First-principles data

HSE06-D3(BJ)//r²SCAN+rVV10 with a ωB97M-V cluster correction gives the etch step (*N)SiF3 + HF(g) → *NH + SiF4(g) (HF breaking the last Si-N back bond; once the site has reacted with 2 HF) on β-Si3N4(0001) with 6.0 F and 6.0 NH per nm² (1.50 nm² cell) (remark: not checked against measurements) an adsorption energy of the pre-reaction complex (negative if exothermic) of -0.31 eV, an E_rxn (non-interacting products minus non-interacting reactants) of -0.75 eV, an energy of reaction from infinitely separated reactants to surface-bound products prior to desorption of -1.01 eV and a desorption energy E_des of the volatile product of 0.26 eV.
r²SCAN+rVV10 predicts that the reaction Si-H* + GaMe3 → Si-Me* + GaHMe2 (ligand's swap with surface hydrogen) on H-terminated Si(100)-(2×1) with one H per dimer atom (simulation box cross-sectional area: 1.18 nm2) (remark: not checked against measurements) has an energy of adsorption of the unreacted species (exothermic taken as negative) of -0.46 eV, an E_rxn (non-interacting reactants to non-interacting products) of -0.08 eV, an E(separated products) − E(separated reactants) at the best site found of -0.14 eV, a net energy change for adsorption plus surface reaction, starting from separated reactants and excluding product desorption of -0.52 eV and a desorption energy of the gaseous byproduct of 0.44 eV.
ωB97M-V//r²SCAN+rVV10 gives the reaction O-Ni(dmamp)* + H2O → O-Ni(OH)* + Hdmamp (co-reactant's ligand exchange; following O-H* + Ni(dmamp)2 → O-Ni(dmamp)* + Hdmamp; the grafted Ni is bonded to one O and one OH of the surface; dmamp = 1-dimethylamino-2-methyl-2-propoxo) on α-cristobalite SiO2(101) with 4.9 single silanols per nm² (1.63 nm² cell) (remark: not checked against measurements; its electronic state is in doubt; the reference surface isn't in its lowest form; the reference surface relaxed to a lower form) a precursor-state adsorption energy before reaction (negative = bound) of -0.37 eV, a reaction energy with both reactants and products at infinite separation of 1.30 eV, an energy of the separated products relative to the separated reactants, at the best site found of 1.03 eV and an E_rxn with the gaseous product still adsorbed, relative to the separated reactants of -0.16 eV.
ωB97M-V//r²SCAN+rVV10 with a CCSD(T) cluster correction gives the reaction Ge-H* + InMe3 → Ge-InMe2* + CH4 (ligand exchange on a hydrogen-ended surface) on Ge(111), with one H on each top Ge atom (1.25 nm² cell) (remark: not checked against measurements) a precursor-state adsorption energy before reaction (negative = bound) of -0.46 eV, a reaction energy with both reactants and products at infinite separation of -1.45 eV, an E_rxn with the gaseous product still adsorbed, relative to the separated reactants of -1.64 eV and a desorption energy E_des (gaseous product) of 0.19 eV.
RPBE//r²SCAN+rVV10 gives the reaction O-AlMe2* + N2O → O-AlMe(OMe)* + N2 (oxidant's insertion; following O-H* + AlMe3 → O-AlMe2* + CH4; the grafted Al is bonded to one O and one OH of the surface) on α-Al2O3(0001), hydroxylated, 15.3 bridging OH groups/nm² (slab model with a 1.37 nm² lateral cell) (remark: not checked against measurements) a precursor-state adsorption energy before reaction (negative = bound) of 0.05 eV, a reaction energy with both reactants and products at infinite separation of -2.72 eV, an energy of the separated products relative to the separated reactants, at the best site found of -3.11 eV, an E_rxn with the gaseous product still adsorbed, relative to the separated reactants of -2.67 eV and a desorption energy E_des (gaseous product) of -0.05 eV.
ωB97M-V//r²SCAN+rVV10 gives the reaction H(g) + SiH2Cl* → SiH2* + HCl(g) (abstraction by a radical) at a surface C atom on diamond (110) face with all other surface sites capped by H atoms (with an H-terminated C neighbour, 1.07 nm² supercell) (remark: not checked against measurements) a precursor-state adsorption energy before reaction (negative = bound) of 0.03 eV, a reaction energy with both reactants and products at infinite separation of 0.15 eV, an E_rxn with the gaseous product still adsorbed, relative to the separated reactants of -0.02 eV and a desorption energy E_des (gaseous product) of 0.17 eV.
ωB97M-V//r²SCAN+rVV10 gives the ligand transfer Cl* + CF3COOH → CF3COO* + HCl, which hands CF3COO to a top Co atom (originally bonded to 5 Cl) on CoCl2(10-14) (1.49 nm² cell) (remark: not checked against measurements) an adsorption energy of the unreacted molecule (negative = exothermic) of -0.85 eV, an energy of the separated products relative to the separated reactants of 0.34 eV, an energy change from the separated reactants to the products as adsorbed, desorption not included of -0.09 eV, a desorption energy of the product molecule of 0.43 eV and an energy change of reaction at infinite separation of reactants and products, using the lowest-energy form of the surface found of 0.19 eV.
rev-vdW-DF2//r²SCAN+rVV10 predicts that the reaction Ga(CH3)3(g) → Ga(CH3)2* + CH3* (dissociative adsorption; Ga(CH3)2 goes to the N atom and CH3 to the Ga atom) at two top atoms that face each other across a trough (bare Ga and bare N) on clean (10-10)-oriented GaN surface (slab model with a 1.32 nm² lateral cell) (remark: not checked against measurements) has a precursor-state adsorption energy before reaction (negative = bound) of -1.35 eV and an energy of reaction, from isolated reactants to product of -1.73 eV.